amorphous indium gallium zinc oxide with an atomic ratio of In:Ga:Zn = 1:3:2, Ga atom (bonded to 4 O; 2.59 Å from the defect) at an O vacancy (charge 0; the missing O was bonded to 1 In, 1 Ga and 1 Zn; nearest metals Zn at 1.7 Å, In at 2.0 Å, Ga at 2.6 Å, Zn at 3.2 Å and Ga at 3.6 Å) by r²SCAN (remark: such values missed their lab check; a learned potential made the glass) → ⁷¹Ga quadrupole coupling C_Q (eQV_zz/h) 19.8 MHz, η_Q 0.88
non-crystalline In-Ga oxide of metal composition In:Ga = 1:5, Ga atom (bonded to 6 O at 1.93 to 2.06 Å), quenched sample no. 2, free of defects by r²SCAN (remark: such values missed their lab check; a learned potential made the glass) → ⁷¹Ga quadrupole coupling C_Q (eQV_zz/h) -4.3 MHz, η_Q 0.74
amorphous indium gallium zinc oxide with an atomic ratio of In:Ga:Zn = 4:2:3, Ga atom (bonded to 4 O at 1.80 to 1.86 Å), quenched sample no. 6, free of defects by LAK on r²SCAN geometries (remark: such values missed their lab check; a learned potential made the glass) → ⁷¹Ga quadrupole coupling C_Q (eQV_zz/h) 15.0 MHz
amorphous InGaZnO4 of low density (5.53 g/cm³), Ga atom (bonded to 4 O; 3.92 Å from the defect) at an O vacancy holding one H (charge -1; as H on metal; the missing O was bonded to 1 Ga and 3 Zn; nearest metals Zn at 2.0 Å, Ga at 2.2 Å, Zn at 2.5 Å, Zn at 2.5 Å and Zn at 2.7 Å) by HSE06 on r²SCAN geometries (remark: such values missed their lab check; a learned potential made the glass; it may ionize in a larger cell; metals trap two of the electrons, and in HSE06 such forms are almost never as stable as charge +1) → ⁷¹Ga quadrupole coupling C_Q (eQV_zz/h) -15.1 MHz
amorphous indium gallium zinc oxide with an atomic ratio of In:Ga:Zn = 2:1:1, Ga atom (bonded to 4 O; 3.95 Å from the defect) at an O vacancy (charge 0; the missing O was bonded to 2 In and 2 Zn; nearest metals Zn at 1.6 Å, In at 1.9 Å, In at 2.2 Å, Zn at 2.4 Å and In at 3.5 Å) by r²SCAN (remark: such values missed their lab check; a learned potential made the glass; the sign means little, as η is near 1) → ⁷¹Ga quadrupole coupling C_Q (eQV_zz/h) 17.6 MHz, η_Q 0.94
amorphous In-Ga-Zn oxide (In:Ga:Zn = 3:1:1), Ga atom (neighbours O at 1.93, 1.94, 1.98 and 1.98 Å; H at 1.74 Å; nearest metal In at 3.12 Å; 1.58 Å from the defect) at an O vacancy holding one H (charge +1; as H on metal; the missing O was bonded to 2 In and 1 Ga; nearest metals Ga at 1.6 Å, In at 2.2 Å, In at 2.6 Å, In at 3.2 Å and In at 3.6 Å) by r²SCAN (remark: such values missed their lab check; a learned potential made the glass) → ⁷¹Ga quadrupole coupling C_Q (eQV_zz/h) 12.7 MHz, η_Q 0.41
amorphous Ga-Zn oxide (Ga:Zn = 1:1), Ga atom (bonded to 4 O; 3.99 Å from the defect) at interstitial H (charge +1; as a hydroxyl; nearest metals Ga at 2.4 Å, Ga at 2.4 Å, Ga at 2.9 Å, Ga at 3.1 Å and Ga at 3.7 Å) by LAK on r²SCAN geometries (remark: such values missed their lab check; a learned potential made the glass) → ⁷¹Ga quadrupole coupling C_Q (eQV_zz/h) 14.5 MHz
amorphous In-Ga-Zn oxide (In:Ga:Zn = 1:1:2), Ga atom (bonded to 4 O at 1.84 to 1.91 Å), defect-free, quenched sample 3 by LAK on r²SCAN geometries (remark: such values missed their lab check; a learned potential made the glass; the sign means little, as η is near 1) → ⁷¹Ga quadrupole coupling C_Q (eQV_zz/h) -11.5 MHz
amorphous indium gallium zinc oxide with an atomic ratio of In:Ga:Zn = 2:1:2, Ga atom (bonded to 5 O; 3.35 Å from the defect) at an O vacancy (charge 0; the missing O was bonded to 1 In and 2 Ga; nearest metals Ga at 1.2 Å, In at 1.9 Å, Ga at 2.1 Å, Ga at 3.3 Å and Zn at 3.4 Å) by HSE06 on r²SCAN geometries (remark: such values missed their lab check; a learned potential made the glass; it may ionize in a larger cell; the sign means little, as η is near 1) → ⁷¹Ga quadrupole coupling C_Q (eQV_zz/h) -15.5 MHz
non-crystalline Ga-Zn oxide of metal composition Ga:Zn = 5:1, Ga atom (bonded to 5 O; 2.77 Å from the defect) at interstitial H (charge -1; as H on metal; nearest metals Ga at 1.6 Å, Ga at 2.5 Å, Ga at 2.8 Å, Ga at 3.0 Å and Ga at 3.3 Å) by HSE06 on r²SCAN geometries (remark: such values missed their lab check; a learned potential made the glass; usually not the lowest form at this charge; the sign means little, as η is near 1) → ⁷¹Ga quadrupole coupling C_Q (eQV_zz/h) -14.3 MHz
amorphous In-Ga-Zn oxide (In:Ga:Zn = 5:1:3), Ga atom (bonded to 4 O at 1.83 to 1.88 Å), defect-free, quenched sample 3 by HSE06 on r²SCAN geometries (remark: such values missed their lab check; a learned potential made the glass) → ⁷¹Ga quadrupole coupling C_Q (eQV_zz/h) 6.5 MHz
non-crystalline Ga-Zn oxide of metal composition Ga:Zn = 2:1, Ga atom (bonded to 4 O; 3.58 Å from the defect) at interstitial H (charge -1; as H on metal; nearest metals Ga at 1.7 Å, Ga at 1.8 Å, Ga at 3.2 Å, Ga at 3.3 Å and Ga at 3.6 Å) by HSE06 on r²SCAN geometries (remark: such values missed their lab check; a learned potential made the glass; usually not the lowest form at this charge; includes a lasting rearrangement of the glass; the sign means little, as η is near 1) → ⁷¹Ga quadrupole coupling C_Q (eQV_zz/h) 12.5 MHz
amorphous indium gallium zinc oxide with an atomic ratio of In:Ga:Zn = 3:2:1, Ga atom (bonded to 5 O; 3.93 Å from the defect) at an O vacancy (charge +2; the missing O was bonded to 4 In; nearest metals In at 2.4 Å, In at 2.6 Å, In at 2.6 Å, In at 2.7 Å and Ga at 3.8 Å) by LAK on r²SCAN geometries (remark: such values missed their lab check; a learned potential made the glass) → ⁷¹Ga quadrupole coupling C_Q (eQV_zz/h) -6.4 MHz
Ga2O3 (amorphous), Ga atom (bonded to 5 O at 1.88 to 2.05 Å) (the higher in coupling of 2 such), quenched sample no. 3, free of defects by r²SCAN (remark: such values missed their lab check; a learned potential made the glass) → ⁷¹Ga quadrupole coupling C_Q (eQV_zz/h) 8.5 MHz, η_Q 0.63
amorphous indium gallium zinc oxide with an atomic ratio of In:Ga:Zn = 1:4:1, Ga atom (neighbours O at 1.87, 1.88, 2.03 and 2.08 Å; H at 1.56 Å; nearest metal Ga at 2.90 Å; 1.56 Å from the defect) at an O vacancy holding one H (charge -1; as H on metal; the missing O was bonded to 3 Ga; nearest metals Ga at 1.5 Å, Ga at 1.6 Å, Ga at 2.1 Å, Ga at 2.7 Å and Ga at 3.4 Å) by HSE06 on r²SCAN geometries (remark: such values missed their lab check; a learned potential made the glass; metals trap two of the electrons, and in HSE06 such forms are almost never as stable as charge +1) → ⁷¹Ga quadrupole coupling C_Q (eQV_zz/h) 37.2 MHz, η_Q 0.66
amorphous indium gallium zinc oxide with an atomic ratio of In:Ga:Zn = 2:2:1, Ga atom (neighbours O at 1.86, 1.88 and 1.90 Å; H at 1.58 Å; nearest metal Zn at 3.08 Å; 1.58 Å from the defect) at interstitial H (charge -1; as H on metal; nearest metals Ga at 1.6 Å, In at 2.5 Å, Zn at 3.3 Å, Zn at 3.3 Å and In at 3.3 Å) by LAK on r²SCAN geometries (remark: such values missed their lab check; a learned potential made the glass; usually not the lowest form at this charge) → ⁷¹Ga quadrupole coupling C_Q (eQV_zz/h) -15.1 MHz, η_Q 0.41
amorphous indium gallium zinc oxide with an atomic ratio of In:Ga:Zn = 1:3:6, Ga atom (bonded to 4 O; 2.46 Å from the defect) at an O vacancy holding two H (charge +2; as one H on metal and a hydroxyl; the missing O was bonded to 1 Ga and 3 Zn; nearest metals Ga at 1.7 Å, Zn at 2.0 Å, Zn at 2.1 Å, Zn at 2.4 Å and Ga at 3.3 Å) by r²SCAN (remark: such values missed their lab check; a learned potential made the glass; includes a lasting rearrangement of the glass) → ⁷¹Ga quadrupole coupling C_Q (eQV_zz/h) 19.3 MHz, η_Q 0.59